DFT results

SrAg5Cd (I-4m2) by DFT-PBEsol => E_form -0.17 eV atom⁻¹
InGa3AlN5 (R3m), +1.6% biaxial strain in the (0001) plane by r²SCAN+D4+SOC => calculated energy band gap 1.19 eV
Hf2ZnCd (P4/mmm) by DFT-PBEsol (remark: doubtful: the average over energy may be far from the value at the Fermi level itself, and can even change the other way) => mean density of states in a window of roughly ±0.2 eV centred on EF 0.833 states/eV per atom
YPdP (P63/mmc) by PET-OMat-S (machine-learned potential) => E_form -1.28 eV atom⁻¹